Computed values

According to DFT-PBEsol, Zr solute at the Σ17 (530)[001] symmetrical tilt GB in bcc Mo (0.87 nm² per solute atom) (remark: only its sign in r2SCAN was checked against measurements) has a Rice-Wang embrittlement energy per solute atom, signed negative for embrittlers and positive for cohesion enhancers, solute at its lowest-energy site on either fracture surface of -0.60 eV.
At the DFT-PBEsol level, Co segregant at the Σ11 (332)[1-10] STGB in fcc Cu (1.20 nm² per solute atom) (remark: only its sign in r2SCAN was checked against measurements) shows a Rice-Wang embrittlement energy per solute atom, signed negative for embrittlers and positive for cohesion enhancers, solute at its lowest-energy site on either fracture surface of 0.04 eV.
At the RPBE level, Ag at the (10-11)[1-210] symmetric tilt grain boundary of hcp Ru (0.66 nm² per solute atom) (remark: only its sign in r2SCAN was checked against measurements) shows a Rice-Wang embrittlement energy per solute atom, signed negative for embrittlers and positive for cohesion enhancers, solute at its lowest-energy site on either fracture surface of -1.95 eV.